crystal	symmetry	system	method	remark	isotropic ⁷³Ge hyperfine constant [MHz]	anisotropic ⁷³Ge hyperfine coupling constant b (A∥ = a + 2b) [MHz]
zinc-blende SiGe	F-43m	Ag on Si's site, an ordered alloy, charge -1, spin 1, about C3v symmetry, nucleus: Ge with 4 Si at 2.39 to 2.40 Å, 6.12 Å from the atom with the most spin, mean of 3 alike	DD-PBE0 on HSE06 geometries	the ground state is unsure; the isotropic part lacks core polarization	-3.17	-0.64
germanium (Ge)	-	substitutional W impurity (WGe), at the measured lattice, charge -1, spin 1/2, about D2d symmetry, nucleus: Ge with 4 Ge at 2.45 Å, 6.18 Å from the atom with the most spin, mean of 8 alike	DD-PBE0 on HSE06 geometries	the isotropic part lacks core polarization	0.26	0.05
rutile GeO2	P42/mnm	Ga on Ge's site, charge 0, spin 1/2, about Cs symmetry, nucleus: Ge with 6 O at 1.83 to 2.00 Å, 2.0 Å from the atom with the most spin	PBEsol on HSE06 geometries	the isotropic part lacks core polarization	4.97	0.09
aluminium nitride (AlN)	-	defect pair of Ga at the Al position and Ge at the Al position (GaAl–GeAl), charge 0, spin 1/2, about Cs symmetry, nucleus: Ge with 4 N at 1.96 to 1.99 Å, part of the defect and with the most spin	PBEsol on HSE06 geometries	this charge is never the stable one; the isotropic part lacks core polarization	-511	-5.20
monoclinic ZrO2	P21/c	Ge on Zr's site next to interstitial F, charge 0, spin 1/2, about C1 symmetry, nucleus: Ge with 4 O at 1.80 to 1.83 Å, part of the defect, 3.57 Å from the atom with the most spin	PBEsol on HSE06 geometries	a lower, rearranged state exists; the isotropic part lacks core polarization	0.20	-0.04
hexagonal lanthanum(III) oxide	-	Ge at the La position (GeLa), charge 0, spin 1/2, about C3v symmetry, nucleus: Ge with 4 O at 1.89 to 1.93 Å, part of the defect and with the most spin	PBEsol on HSE06 geometries	this charge is never the stable one; the isotropic part lacks core polarization	-660	-9.65